formula, space group, case, theory, result
Al2GaF9, #164, -, SevenNet-0 (machine-learned potential), ΔEf -3.19 eV per atom
Pt2Ni3Cu (001) surface, #10, film thickness 6.2 Å, LDA, average DOS within approximately ±0.2 eV of the Fermi level 2.181 states/eV per atom